First-principles data

1. LaRh2SbAs [P4/nmm], (100) facet, slab thickness = 8.8 Å: r2SCAN+rVV10 E_vac − EF 4.1 eV